Crystal	Symmetry	System	Functional	Result
Ru2IrAg	Pmm2	+0.5% biaxial strain in the (001) plane	GGA-PBEsol	density of states within about 0.4 eV of the Fermi energy 1.141 states/eV per atom; energy relative to the unstrained structure 1.002 meV atom⁻¹; average of the two in-plane principal stresses (tension taken as positive) 2.163 GPa
MgEu	No. 221	uniaxially strained by -2% along [001]	GGA-PBE	volumetric mass density 4.602 g/cm3; mean nearest-neighbour distance 3.458 Å; distance from magnesium to the closest atom in its first coordination shell 3.458 Å; distance from Mg to its farthest first-shell neighbor 3.458 Å; strain averaged over the two transverse directions 0.726 %
Ge3Sn	R3m	-	r²SCAN	cell volume per atom 26 A^3/atom
NbW3S8	No. 8	uniaxially strained by -3% along [010]	r2SCAN+D3(BJ)	density of states within about 0.4 eV of the Fermi energy 0.297 states/eV per atom; energy relative to the unstrained structure 12.49 meV atom⁻¹; applied uniaxial stress (σ > 0 for tension) -7.404 GPa